DFT results

GGA-PBEsol predicts that the C1 Ge3 Si6(11-20) surface (R3m) (3.7 Å thick) has an ionization energy of 5.13 eV.